barium calcium ruthenium oxide BaCaRu2O8 (space group P-1), Cl substituting for O (ClO) (4-fold site), 1 out of 24 by DFT-HSE06 -> substitution energy E_sub 0.40 eV
Cr3Si-type triniobium aluminide by PBEsol+DMFT -> largest long-lived d-shell local moment in the paramagnetic state 0.187 μ_B, maximum short-time (τ = 0) d-shell moment 1.744 μ_B
chromium carbide Cr23C6 (space group Fm-3m) by vdW-DF3-opt2 -> DOS near E_F (about ±0.4 eV) 0.851 states/eV per atom
silicon mononitride (space group Pnnm) by DFT-HSE06 -> strong-absorption edge at α = 10 × 10⁴ cm⁻¹ 4.333 eV, optical reflectivity at a wavelength of 589 nm 13.16 %, n at 589 nm 2.138, k (589 nm) 0.000, n at 193 nm 1.866, k (193 nm) 0.879 [expt.: SiN (phase not stated): refractive index 2.2 (at 1550 nm, LPCVD film, nominal composition)]
Ta4WCr (space group P4/mmm), (110) surface, 6.7 Å film by DFT-PBEsol -> calculated bandgap 0.00 eV
Cu2MnSbS4 (space group I-42m), neutral Sb-site vacancy (VSb), cell size N_atoms = 32 by DFT-r2SCAN -> mean outward displacement of first-shell atoms from the defect site -0.029 Å, max. displacement of host atoms 0.137 Å
CuBS2 (space group I-42d), Ni substituting for Cu (NiCu), 1 out of 8 by DFT-PBEsol -> substitution energy E_sub 0.37 eV
Zn3CdS4 (space group Pm) by SCAN+rVV10 (remark: doubtful: it includes the strain energy of another functional's geometry) -> formation energy per atom -0.91 eV/atom
Ca-Pd-Bi compound CaPdBi, slab cut parallel to the (100) plane, ~11 Å thick, indexed on the ordered crystal's axes, outermost Bi replaced by In by DFT-HSE06 -> work function 3.80 eV
Ir2PdSn4 (space group R-3m), (10-11) surface, 10.8 Å film by DFT-r2SCAN -> work function 4.39 eV
Ca-Co-In-Sn compound Ca3CoIn3Sn2 (space group P-62m) by HSEsol -> DOS near E_F (about ±0.4 eV) 0.252 states/eV per atom
B4PAs2Sb (space group Cm), (010) surface plane, d_slab = 8.5 Å by DFT-r2SCAN -> VBM depth below vacuum 5.40 eV
Ir-Co compound Ir3Co (space group R-3m) by DFT (LDA) -> net magnetization 0.36 Bohr magnetons per atom
magnesium hafnate (space group R-3), (10-11) surface plane, d_slab = 17.5 Å by HSEsol (remark: doubtful: it includes the strain energy of another functional's geometry) -> γ_surf 1.67 J/m2
V-Mo compound VMo (space group Pm-3m), (110) surface plane, d_slab = 10.7 Å by vdW-DF3-opt2 -> γ_surf 3.01 J/m2
Cd4HgS4Te (space group Imm2) by HSEsol (remark: doubtful) -> reciprocal of the direction-averaged inverse hole effective mass 0.564 m0